Compound	Space group	System	Functional	Remark	Result
NbMnIrNi	Pmmm	-	PBEsol+DMFT	-	largest lasting moment of a d shell in the paramagnet 2.381 μB; largest instantaneous moment of a d shell 2.922 μB
Nb3VSi2C2	P3m1	on the lattice of Nb3VGa2C2	DFT (r2SCAN)	-	resistivity from phonons at 300 K (in the basal plane) 25.63 μΩ cm; resistivity from phonons at 300 K (along c) 77.87 μΩ cm; electron-phonon coupling constant λ 0.765; electrons' mean free path at 300 K 3.468 nm
ScCu3In2O6	P-3m1	-	DFT (LDA)	doubtful	hole mass (harmonic mean over directions) 7.114 m_e
MgScGaS₄	Imma, No. 74	-	PET-OMAD-S (machine-learned potential)	-	volume 19.8 Å³/atom
MgCdSeS	Cc	-	DFT (PBEsol)	-	hole mass (harmonic mean over directions) 0.426 m_e; shear modulus (Hill average) 16.36 GPa; Young's modulus (Hill average) 44.58 GPa; highest zone-centre vibration of the computed cell 342.5 cm⁻¹; Poisson's ratio (Hill average) 0.363; longitudinal speed of sound in a polycrystal 4.318 km/s
Li₂ZnSiSe₂S₂	C2, No. 5	-	DFT (PBEsol)	-	density 3.319 g/cm³; mean distance to the nearest neighbour 2.274 Å; lattice constant b 10.21 Å; lattice constant c 5.621 Å; β of the conventional cell 134.3 °
NbMo₄	P1̄, No. 2	-	DFT (PBEsol)	-	density of states within about 0.4 eV of the Fermi level 0.533 states/eV per atom; highest zone-centre vibration of the computed cell 269.6 cm⁻¹
Cd₂OSe	Pnma, No. 62	-	r2SCAN+rVV10	-	volume 19.9 Å³/atom
BaSbAs	P3m1, No. 156	-	DFT (PBEsol)	-	density of states within about 0.2 eV of the Fermi level 0.203 states/eV per atom; Drude plasma energy (mean over directions) 2.665 eV; Drude plasma energy (in the basal plane) 3.157 eV; Drude plasma energy (along c) 1.174 eV; resistivity times mean free path, ρλ (mean over directions) 55.47 10⁻¹⁶ Ω m²; resistivity times mean free path, ρλ (in the basal plane) 40.69 10⁻¹⁶ Ω m²
Ga₂BP₃	P3m1, No. 156	ε_biax = -2.25% in the (0001) plane	PET-OMat-S (machine-learned potential)	-	energy relative to the unstrained cell 11.41 meV/atom; mean in-plane stress, positive in tension -4.769 GPa
Y₂Sc₂AlN₅	R3m, No. 160	uniaxially strained by +2% along [11̄00]	DFT (PBEsol)	-	volume 12.0 Å³/atom
silicon (Si)	C2/m, No. 12	ε_biax = +1.5% in the (001) plane	spline MEAM (force field)	-	energy relative to the unstrained cell 4.106 meV/atom; mean in-plane stress, positive in tension 2.193 GPa